First-principles data

Crystal  Symmetry  Functional  Remark  Result
Mn4SnSe8  R-3m, #166  r²SCAN  -  shear modulus G 23.1 GPa; Young's modulus 56.4 GPa; ν 0.22; theoretical density 5.13 g/cm³; bulk modulus 30.9 GPa; AU 0.73
NiMnTe3  R-3, #148  r²SCAN  -  electric field gradient Vzz at Ni -0.36 ×10²¹ V/m²; EFG asymmetry parameter η at the Ni site 0.00; magnitude of the Ni quadrupole coupling constant 1.42 MHz; maximum nickel nuclear quadrupole resonance (NQR) frequency 0.708 MHz; electric field gradient Vzz at Mn 0.76 ×10²¹ V/m²; EFG asymmetry parameter η at the Mn site 0.00
Ba2AgAu6Sn  C2/m, #12  r²SCAN  -  electric field gradient Vzz at Ba 2.01 ×10²¹ V/m²; EFG asymmetry parameter η at the Ba site 0.34; magnitude of the Ba quadrupole coupling constant 11.5 MHz; maximum barium nuclear quadrupole resonance (NQR) frequency 5.85 MHz; electric field gradient Vzz at Ag -12.1 ×10²¹ V/m²; EFG asymmetry parameter η at the Ag site 0.15
BaSr2Pd9  R-3m  r²SCAN  -  nearest-neighbour Pd–Pd distance 2.74 Å; minimum strontium–palladium bond distance d_min 3.14 Å; minimum barium–palladium bond distance d_min 3.19 Å
Pt8Cu2Au  C2/m  r²SCAN  -  interband imaginary permittivity ε″ at 0.5 eV 179; interband imaginary permittivity ε″ at 0.75 eV 114; interband imaginary permittivity ε″ at 1 eV 82; interband imaginary permittivity ε″ at 1.25 eV 58; interband imaginary permittivity ε″ at 1.5 eV 41; interband imaginary permittivity ε″ at 2 eV 24
NbAuB  Cmcm, #63  r²SCAN  -  interband imaginary permittivity ε″ at 0.5 eV 56; interband imaginary permittivity ε″ at 0.75 eV 41; interband imaginary permittivity ε″ at 1 eV 37; interband imaginary permittivity ε″ at 1.25 eV 30; interband imaginary permittivity ε″ at 1.5 eV 25; interband imaginary permittivity ε″ at 2 eV 18
TlAgSbBr6  P-31c  r2SCAN+rVV10  -  magnitude of the Sb quadrupole coupling constant 15.3 MHz; maximum antimony nuclear quadrupole resonance (NQR) frequency 4.59 MHz; electric field gradient Vzz at Br 27.1 ×10²¹ V/m²; EFG asymmetry parameter η at the Br site 0.96; magnitude of the Br quadrupole coupling constant 203 MHz; maximum bromine nuclear quadrupole resonance (NQR) frequency 116 MHz
Tl3Re2OBr10  I4/mmm, #139  HSE  -  calculated smallest direct band-gap energy Eg,dir 1.12 eV
MoNiAs2  P63/mmc, #194  r²SCAN  -  magnitude of the Ni quadrupole coupling constant 5.50 MHz; maximum nickel nuclear quadrupole resonance (NQR) frequency 2.75 MHz; electric field gradient Vzz at As 2.61 ×10²¹ V/m²; EFG asymmetry parameter η at the As site 0.00; magnitude of the As quadrupole coupling constant 19.6 MHz; maximum arsenic nuclear quadrupole resonance (NQR) frequency 9.82 MHz
PbMgSn2Br8  P2/m  r2SCAN+rVV10  -  E_hull 64 meV/atom; cohesive energy Ec 3.02 eV per atom; theoretical density 4.71 g/cm³; E_form (SOC) -1.013 eV per atom
MgNi4Ag  F-43m, #216  r²SCAN  -  interband imaginary permittivity ε″ at 0.5 eV 136; interband imaginary permittivity ε″ at 0.75 eV 62; interband imaginary permittivity ε″ at 1 eV 39; interband imaginary permittivity ε″ at 1.25 eV 29; interband imaginary permittivity ε″ at 1.5 eV 19; interband imaginary permittivity ε″ at 2 eV 17
MgSnTeO6  P321, #150  r²SCAN  -  electric field gradient Vzz at Mg 0.28 ×10²¹ V/m²; EFG asymmetry parameter η at the Mg site 0.86; magnitude of the Mg quadrupole coupling constant 1.37 MHz; maximum magnesium nuclear quadrupole resonance (NQR) frequency 0.370 MHz; electric field gradient Vzz at Sn -3.86 ×10²¹ V/m²; EFG asymmetry parameter η at the Sn site 0.06
barium titanium oxide  P63/mmc, #194  r²SCAN  -  hole effective mass mh* in the (001) plane 2.0 m_0; hole effective mass along c 1.9 m_0
LaCo2B2N  I4/mmm, #139  r²SCAN  -  bulk modulus B0 205 GPa
SnVBr4  P2/m, #10  r2SCAN+U+rVV10  -  conduction-band effective mass 1.10 m_0
Hf3Ir2Au3  P-62m, #189  r²SCAN  metallic, and in good metals electrons carry most of the heat  ratio of bulk to shear moduli (K/G) 2.49; longitudinal sound velocity 3.97 km s⁻¹; transverse acoustic velocity 2.03 km s⁻¹; mean sound speed 2.27 km s⁻¹; Debye temperature θD 257 K; minimum lattice thermal conductivity 0.64 W/(m K)